We ran r2SCAN meta-GGA on a Co interstitial defect in monoclinic HfO<sub>2</sub> (net spin 1 μB at charge -2 and 0 μB at charge -3) (remark: one charge is never the lowest (negative U); may be a broken-symmetry spin state; such energies were too low in their lab check) and found that its vertical optical ionization energy, electron to the conduction band, initial charge state -3 is 1.19 eV.

We ran RPBE//rev-vdW-DF2 on the reaction Ru(cod)(CO)3(g) + 8 (CH3)2NNH2(g) → Ru(s) + 8 CH3NCH2(g) + 8 HCN(g) + 3 CO(g) + 14 H2(g) (cod: 1,5-cyclooctadiene) (remark: this method missed its lab check, putting depositions too far uphill) and found that its reaction energy (electronic) is 13.57 eV, its reaction free energy at 200 °C with each gas at 1 bar is -7.46 eV, its reaction free energy at 300 °C with each gas at 1 bar is -10.96 eV and its reaction free energy at 400 °C with each gas at 1 bar is -14.49 eV.